Simulation summary

1. Zr(N(CH3)2)3(SiH3) + SiH3N(CH3)2 product channel of the gas-phase Zr(N(CH3)2)4 + Si2H6 reaction: ωB97M-V//ωB97X-D3(BJ) transmission coefficient κ (Eckart tunneling, highest TS, 100 °C) 1, transmission coefficient κ (Eckart tunneling, highest TS, 200 °C) 1, transmission coefficient κ (Eckart tunneling, highest TS, 300 °C) 1, transmission coefficient κ (Eckart tunneling, highest TS, 400 °C) 1